DFT (r2SCAN) run on Ni2VSb (space group P6_3/mmc) finished: total magnetic moment per atom = 0.00 Bohr magnetons per atom
hybrid DFT (HSE06) run on GaAlS3 (space group Pnma) finished: formation enthalpy = -1.01 eV per atom
DFT (r2SCAN) run on Ba3Pb2(BO3)3Cl (space group C222_1) finished: crystallographic density Dx = 5.74 g/cm³, energy above the convex hull of competing phases = -13 meV per atom, E_coh = 5.78 eV per atom
r2SCAN+rVV10 run on NbCO4 (space group C2/m) finished: mean atomic volume = 15.2 Å³ per atom